Computed values

polar orthorhombic (Pca21) ZrO2 with Al on 6.25% of the cation sites, Y on 6.25% of the cation sites and compensating vacancies on 3.12% of the O sites, stress-free, one quasi-random Zr28Al2Y2O62 cell / r2SCAN+rVV10 (remark: not checked against measurements; a more distorted form of the stress-free polar phase is lower) / Hill bulk modulus 189 GPa / Hill shear modulus 85 GPa
gas-phase dissociative electron attachment e⁻ + Al(NMe2)3 → Al(NMe2)2⁻ + NMe2 / ωB97M-V//ωB97X-D3(BJ) (remark: not checked against measurements) / thermochemical threshold energy at 0 K 2.79 eV
interstitial H in a-InGaZnO$_4$ cooled at a rate of 3 K ps⁻¹, independent structural model 7 with 168 atoms / r²SCAN (remark: a learned potential made the glass; not checked against measurements) / mean energy over all O sites, relative to the most stable form found (charge +1) 0.65 eV / standard deviation of the energy over all O sites (charge +1) 0.35 eV
a free-standing (110) film of 10 cation layers cut from zinc blende (F-43m) GaN, indexed on a 4.5 × 4.5 × 4.5 Å cell, bare / r2SCAN+rVV10 (remark: not checked against measurements) / effective coordination number in cation layer 1 (counted from the surface, mean of both faces) 3.0 / effective coordination number in cation layer 2 (counted from the surface, mean of both faces) 4.0 / effective coordination number in cation layer 3 (counted from the surface, mean of both faces) 4.0 / effective coordination number in cation layer 4 (counted from the surface, mean of both faces) 4.0 / effective coordination number in cation layer 5 (counted from the surface, mean of both faces) 4.0